When Sc2Ge2Se5 (P-3m1) is calculated with GW (G₀W₀@PBE), the calculated E_gap is 1.09 eV. When Cs2Pb2Cl3I3 (Pmm2) is calculated with PET-OMAD-S+D3(BJ) (machine-learned potential) (remark: without LO-TO splitting), the top zone-centre optical mode is 213 1/cm. We ran PBE on argentous oxide (Ag2O) (Fm-3m) and found that its calculated E_gap is 0.00 eV. In the lab, Ag2O (Pn-3m) shows a band gap of 1.2 eV (300 K). When zinc-blende aluminium antimonide (+3% (001) biaxial strain) is calculated with PET-MAD-S 1.6 (machine-learned potential), the wavenumber of the lowest-lying optical phonon at the Brillouin zone centre (negative if imaginary) is 293.9 1/cm.